LuYCo4 (Immm, no. 71)
functional: r²SCAN
bulk elastic modulus: 110 GPa

HgAs2 (Pna21), temperature: 300
functional: Boltzmann equation in r2SCAN
isotropic average of the lattice thermal conductivity tensor at 300 K (Boltzmann transport, r2SCAN meta-GGA): 0.80 W/m-K
lattice thermal conductivity along the least conductive direction at 300 K (BTE, r2SCAN): 0.60 W/m-K
κph anisotropy ratio (max/min, 300 K, r2SCAN-BTE): 1.62
average phonon broadening relative to mode frequency at 300 K from the BTE with the r2SCAN functional: 3.45 %
Wigner coherence term as a fraction of the total lattice thermal conductivity at 300 K (r2SCAN, Boltzmann transport): 8.47 %

HgSe2 (Pa-3, no. 205), (110) slab
functional: r2SCAN+rVV10
γ_surf: 0.38 J/m²

Al6As4O15 (C2221)
functional: r²SCAN
E_form: -2.47 eV atom⁻¹

Hf2Ru3Sb2 (R3m, no. 160)
functional: HSE06 with spin-orbit coupling
overall weight of one spin axis in the VB-edge spin texture with the HSE06 hybrid functional: 50 %
CB-edge spin splitting Δc from HSE06: 13 meV
valence-band-edge valley splitting calculated with HSE06: 0.000 meV
direct–fundamental bandgap difference ΔEg in HSE06 with SOC: 0.12 eV

Li2ZnGa (P-43m, no. 215)
functional: r²SCAN
net magnetic moment μ: 0.00 μ_B/atom

Mg3PN (Pm-3m)
functional: Meep, on r2SCAN with the gap of HSE06
wire-grid polarisation extinction ratio for 193 nm light: 25.4 dB
transmission of the wire grid at 193 nm: 33 %

PaTa2B3O12 (P-1, no. 2)
functional: r²SCAN
theoretical density: 7.91 g/cm3
energy relative to competing phases: 44 meV per atom
cohesive energy Ec: 7.18 eV atom⁻¹

ScCo4In (F-43m, no. 216), (110) slab
functional: r²SCAN
electron work function: 4.16 eV

YHf3O3N3 (R-3)
functional: r²SCAN
E_form: -2.76 eV atom⁻¹

vanadium dioxide (I4/m, no. 87), double counting: following, bands: r2scan, kelvin: 600
functional: r2SCAN+DMFT at 600 K, paramagnetic, with an assumed rate for phonons
DMFT-calculated specific electrical resistance at 600 K: 457 μΩ-cm

Te2Se (P21212, no. 18)
functional: r²SCAN
E_form: 0.02 eV atom⁻¹

HfZr3O8 (P1)
functional: DD-RSH-CAM with spin-orbit coupling
calculated bandgap energy: 6.47 eV

molybdenum borocarbide (Cmcm, no. 63)
functional: r²SCAN
net magnetic moment μ: 0.00 μ_B/atom

CaIn2Se3 (P-3m1, no. 164)
functional: r2SCAN+rVV10
minimum ħω_p over polarizations: 0.75 eV
principal plasma energy ratio ħω_p,mid/ħω_p,max: 1
solar absorptivity of a planar surface: 60 %
daylight transmittance at a film thickness of 200 nm: 15 %
plasmonic figure of merit −ε′/ε″ at 555 nm: 0.00
reflectance at 555 nm: 24 %

In6Ga2SeS7 (R3m)
functional: r2SCAN+rVV10
V/N: 25.6 A^3/atom

Ba8Be24O31 (C2, no. 5)
functional: r²SCAN
net magnetic moment μ: 0.00 μ_B/atom

Ru2TaIn (Fm-3m, no. 225)
functional: r2SCAN+rVV10
elastic shear modulus: 128 GPa
E: 329 GPa

MnFeCoNiB4 (Pmm2, no. 25)
functional: r²SCAN
elastic shear modulus: 160 GPa
E: 400 GPa

Tm2Mo2O7 (I41/a, no. 88)
functional: r2SCAN+U
remark: 4f moments left out
maximum atomic magnetic moment μ_max: 1.14 Bohr magnetons
spontaneous magnetization: 0.35 T
energy of the lowest non-ferromagnetic order relative to the ferromagnetic state: 4 meV per magnetic atom

Sc4MgO (C2/c, no. 15)
functional: r²SCAN
remark: the magnetic order is undecided
net magnetic moment μ: 0.30 μ_B/atom

Cs2Sc(HPO3)2Cl (P-3m1, no. 164)
functional: HSE06, on the structure from r2SCAN, of the electrons alone, at long wavelengths
HSE06 refractive index: 1.601
Δn (HSE06): 0.054

Cu5HgSn2Te4Se4 (P2, no. 3), (112) slab
functional: r²SCAN
γ_surf: 0.38 J/m²

Zn9Ga4Te11 (Pmm2)
functional: r2SCAN+rVV10
net magnetic moment μ: 0.00 μ_B/atom